Computed values

formula & symmetry & method & result \\
\hline
Pd8SnBi2 & C2/m & r²SCAN & mean net atomic charge of Pd from Bader analysis -0.25 e; mean net atomic charge of Sn from Bader analysis 0.84 e; mean net atomic charge of Bi from Bader analysis 0.56 e \\
CaNi2Ga2 & I4/mmm & r²SCAN & mean net atomic charge of Ca from Bader analysis 1.40 e; mean net atomic charge of Ni from Bader analysis -0.44 e; mean net atomic charge of Ga from Bader analysis -0.26 e \\
Ag3Bi3GeS8 & R-3m & r²SCAN & mean net atomic charge of Ag from Bader analysis 0.51 e; mean net atomic charge of Bi from Bader analysis 1.31 e; mean net atomic charge of Ge from Bader analysis 1.40 e; mean net atomic charge of S from Bader analysis -0.86 e \\
Hf3In4 & P4/mbm & r²SCAN & mean net atomic charge of Hf from Bader analysis 0.75 e; mean net atomic charge of In from Bader analysis -0.57 e \\
NbCoNi4 & F-43m & r²SCAN & mean net atomic charge of Nb from Bader analysis 1.35 e; mean net atomic charge of Co from Bader analysis 0.08 e; mean net atomic charge of Ni from Bader analysis -0.36 e \\
Ru3Al2Sn & P4/mmm & r²SCAN & mean net atomic charge of Ru from Bader analysis -1.57 e; mean net atomic charge of Al from Bader analysis 2.01 e; mean net atomic charge of Sn from Bader analysis 0.69 e \\
Ba3In2OsO9 & Immm & r²SCAN & mean net atomic charge of Ba from Bader analysis 1.59 e; mean net atomic charge of In from Bader analysis 1.98 e; mean net atomic charge of Os from Bader analysis 2.53 e; mean net atomic charge of O from Bader analysis -1.25 e \\
La2CoAl8 & P4/mmm & r²SCAN & mean net atomic charge of La from Bader analysis 0.90 e; mean net atomic charge of Co from Bader analysis -3.14 e; mean net atomic charge of Al from Bader analysis 0.17 e \\
K4Au2SbP & Amm2 & r2SCAN+rVV10 & mean net atomic charge of K from Bader analysis 0.76 e; mean net atomic charge of Au from Bader analysis -0.61 e; mean net atomic charge of Sb from Bader analysis -0.85 e; mean net atomic charge of P from Bader analysis -0.95 e \\
La4AuO7 & C2/m & r²SCAN & mean net atomic charge of La from Bader analysis 2.11 e; mean net atomic charge of Au from Bader analysis 0.67 e; mean net atomic charge of O from Bader analysis -1.30 e \\
Ba2PdSn3 & Fmmm & r²SCAN & mean net atomic charge of Ba from Bader analysis 1.30 e; mean net atomic charge of Pd from Bader analysis -0.89 e; mean net atomic charge of Sn from Bader analysis -0.57 e \\
MgZr2Au2 & P4/mbm & r²SCAN & mean net atomic charge of Mg from Bader analysis 1.39 e; mean net atomic charge of Zr from Bader analysis 1.58 e; mean net atomic charge of Au from Bader analysis -2.28 e \\
MgZnIn2F6 & Fm-3m & r²SCAN & mean net atomic charge of Mg from Bader analysis 1.80 e; mean net atomic charge of Zn from Bader analysis 1.52 e; mean net atomic charge of In from Bader analysis 0.95 e; mean net atomic charge of F from Bader analysis -0.87 e \\
Ca2TiIr4Si3 & P-4m2 & r²SCAN & mean net atomic charge of Ca from Bader analysis 1.42 e; mean net atomic charge of Ti from Bader analysis 1.44 e; mean net atomic charge of Ir from Bader analysis -1.74 e; mean net atomic charge of Si from Bader analysis 0.90 e \\
CuZnI3 & P-1 & r2SCAN+rVV10 & mean net atomic charge of Cu from Bader analysis 0.36 e; mean net atomic charge of Zn from Bader analysis 0.82 e; mean net atomic charge of I from Bader analysis -0.39 e \\
LaRu3Ga2 & P6/mmm & r²SCAN & mean net atomic charge of La from Bader analysis 1.55 e; mean net atomic charge of Ru from Bader analysis -0.58 e; mean net atomic charge of Ga from Bader analysis 0.10 e \\
Na3InV2O8 & C2/m & r²SCAN & mean net atomic charge of Na from Bader analysis 0.89 e; mean net atomic charge of In from Bader analysis 2.05 e; mean net atomic charge of V from Bader analysis 2.24 e; mean net atomic charge of O from Bader analysis -1.15 e \\
La2RhCu3Sb4 & P-4m2 & r²SCAN & mean net atomic charge of La from Bader analysis 1.56 e; mean net atomic charge of Rh from Bader analysis -0.86 e; mean net atomic charge of Cu from Bader analysis -0.18 e; mean net atomic charge of Sb from Bader analysis -0.43 e \\
La2MgFe2 & Cmmm & r²SCAN & mean net atomic charge of La from Bader analysis 1.01 e; mean net atomic charge of Mg from Bader analysis 0.18 e; mean net atomic charge of Fe from Bader analysis -1.10 e \\
U2O2Te & I4/mmm & r²SCAN & mean net atomic charge of U from Bader analysis 1.98 e; mean net atomic charge of O from Bader analysis -1.36 e; mean net atomic charge of Te from Bader analysis -1.25 e \\
Ba2PdHfO6 & Fm-3m & r²SCAN & mean net atomic charge of Ba from Bader analysis 1.58 e; mean net atomic charge of Pd from Bader analysis 1.54 e; mean net atomic charge of Hf from Bader analysis 2.63 e; mean net atomic charge of O from Bader analysis -1.22 e \\
AuGe12Si16P3 & P1 & r²SCAN & mean net atomic charge of Au from Bader analysis -0.62 e; mean net atomic charge of Ge from Bader analysis -0.12 e; mean net atomic charge of Si from Bader analysis 0.27 e; mean net atomic charge of P from Bader analysis -0.76 e \\
Sc6Ag5Ga & Cmmm & r²SCAN & mean net atomic charge of Sc from Bader analysis 1.53 e; mean net atomic charge of Ag from Bader analysis -1.52 e; mean net atomic charge of Ga from Bader analysis -1.59 e \\
La2AgAl2 & C2/m & r²SCAN & mean net atomic charge of La from Bader analysis 1.14 e; mean net atomic charge of Ag from Bader analysis -1.50 e; mean net atomic charge of Al from Bader analysis -0.39 e \\